Simulation summary

## Cu4ZrLi (F-43m)
r2SCAN results
remark: −0.90 eV on another face
ΔE_H* (r2SCAN): -0.69 eV

## RhZr6Te2 (P-62m), (10-10)-oriented surface
r2SCAN results
ΔE_H* (r2SCAN): -1.391 eV

## ε-Ti2N, (110)-oriented surface
r2SCAN results
ΔE_H* (r2SCAN): -1.30 eV
*OH adsorption energy ΔE from r2SCAN: -3.134 eV
ΔE(H*) − ΔE(OH*) computed with r2SCAN: 1.84 eV

## Mn2ZnTe4 (Fd-3m), (100)-oriented surface
r2SCAN results
ΔE_H* (r2SCAN): 0.19 eV

## MnZrSi2 (Immm), (103)-oriented surface
r2SCAN results
ΔE_H* (r2SCAN): -0.83 eV
ΔE_Cl* (r2SCAN): -2.35 eV
hydrogen adsorption energy minus chlorine adsorption energy with the r2SCAN meta-GGA functional: 1.52 eV

## Ca2Rh3Ge5 (Ibam), (101) surface
r2SCAN results
ΔE_H* (r2SCAN): -0.41 eV
ΔE_S* (r2SCAN): -1.34 eV
hydrogen adsorption energy minus sulfur adsorption energy with the r2SCAN meta-GGA functional: 0.93 eV

## TiNbC2 (R-3m), (10-14) surface
r2SCAN results
ΔE_H* (r2SCAN): 0.04 eV
ΔE_N* (r2SCAN): 0.15 eV
hydrogen adsorption energy minus nitrogen adsorption energy with the r2SCAN meta-GGA functional: -0.103 eV

## D022 Al3Ti (I4/mmm), (112)-oriented surface
r2SCAN results
ΔE_H* (r2SCAN): -0.60 eV